r2SCAN+rVV10 predicts that one CH4 molecule in amorphous-phase GeSe2 (remark: not checked against measurements; a learned potential made the glass; in some cells the gas only turns or shifts at the saddle, or the barrier is only a lower bound for its path, or a lower path may be missing, or counted from a lower form of the glass) has a barrier to diffusion (highest point of the easiest path through the glass, relative to the lowest site, median over 5 cells) of 1.07 eV and a barrier to diffusion with zero-point energy (highest point of the easiest path through the glass, relative to the lowest site, median over 5 cells) of 1.09 eV.
r2SCAN on r2SCAN+rVV10 geometries predicts that one Kr atom in amorphous-phase La2Si2O7 (remark: not checked against measurements; a learned potential made the glass; in some cells a lower path may be missing, or the top is approximate, as no saddle converged, or what the saddle joins is unconfirmed, or one of the path's saddles is unconfirmed, so the barrier may be too low, or the energy may include a settling of the glass, or the gas only turns or shifts at the saddle, or counted from a lower form of the glass) has a barrier to diffusion (highest point of the easiest path through the glass, relative to the lowest site, median over 5 cells) of 3.01 eV.
r2SCAN on r2SCAN+rVV10 geometries gives one CO2 molecule in amorphous-phase GeS2 (bottleneck of one cell, d(center–nearest atom) = 1.87 Å in the unperturbed host, guest–host d_min = 2.87 Å for O···S) (remark: not checked against measurements; a learned potential made the glass; a structure isn't fully relaxed) a barrier to diffusion (highest point of the easiest path through the glass, relative to the lowest site) of 0.76 eV.
rev-vdW-DF2 on r2SCAN+rVV10 geometries gives one HCl molecule in a-SiCN:H with 21 at.% H (modeled as Si46N32C26H28) (at one cell's bottleneck, in a ring of 10 Si, 6 C and 4 N atoms, centred 1.77 Å from the nearest atom of the undisturbed glass, closest contact H to H 1.42 Å) (remark: not checked against measurements; the glass is a bond-switching model; for the intact gas, which may also react with the glass; counted from a lower form of the glass) a barrier to diffusion (highest point of the easiest path through the glass, relative to the lowest site) of 1.55 eV.
rev-vdW-DF2 on r2SCAN+rVV10 geometries gives one NH3 molecule in amorphous As2Se3 (at one cell's bottleneck, centred 2.09 Å from the nearest atom of the undisturbed glass, closest contact N to As 2.48 Å) (remark: not checked against measurements; a learned potential made the glass; a lower path may be missing; counted from a lower form of the glass) a barrier to diffusion (highest point of the easiest path through the glass, relative to the lowest site) of 0.62 eV.